Task: estimate the PBEsol result for the (100) surface of RhRuCaAs2 [I-4m2, No. 119] (8.2 Å film).
Answer: work function 4.29 eV

Q: What does r²SCAN+SOC give for SnTiS2Se2 [Cm, No. 8] (remark: doubtful: the average over energy may be far from the value at the Fermi level itself, and can even change the other way)?
A: The density of states within about 0.4 eV of the Fermi level is 0.180 states/eV per atom.

Task: estimate the r²SCAN+SOC result for the (001) surface of W6Ta5Ti [Immm, No. 71] (6.8 Å film).
Answer: surface energy 3.11 J/m2

Q: What does r²SCAN+SOC give for P_S (next to 3 In and 1 Rh) in In2RhS4 [Imma, No. 74] (1 in 16)?
A: The density of states within about 0.4 eV of the Fermi level is 0.247 states/eV per atom.

Q: What does PET-OMAD-S (machine-learned potential) give for neutral Sn_i in SnScO2 [R-3m, No. 166] (28-atom cell, from the pure elements)?
A: The defect formation energy is 3.46 eV.

Task: estimate the r²SCAN+rVV10 result for Nb3WSeTe7 [Cm].
Answer: lattice constant a 6.259 Å, lattice constant b 3.614 Å and lattice constant c 27.76 Å

Q: What does HSE06 give for neutral V_As (site 2 of 6) in Al7InAs8 [Pmm2, No. 25] (32-atom cell) (remark: doubtful)?
A: The calculated widest gap near the Fermi level is 0.728 eV and the net spin moment of the cell is 1 μB.

Q: What does HSE06 give for the (11-20) surface of BiMgBaH [P3m1, No. 156] (9.6 Å film)?
A: The distance between the film's outermost nuclei is 9.436 Å and the shortest distance between two atoms is 1.799 Å.

Q: What does PBEsol give for the (100) surface of ZrTiCu [I4mm] (9.2 Å film)?
A: The surface energy is 2.19 J/m2.

Q: What does SevenNet-l3i5 (machine-learned potential) give for Rh4Cr3Mo [I4/mmm, No. 139] (remark: not the ground state; without LO-TO splitting)?
A: The top optical phonon is 266 cm-1.

Q: What does HSE06 give for AuV8 [I4/mmm, No. 139]?
A: The density of states within about 0.2 eV of the Fermi level is 0.702 states/eV per atom.

Task: estimate the PBEsol result for the (100) surface of BeAg2SnSe4 [I-4] (5.9 Å film).
Answer: surface energy 0.52 J/m2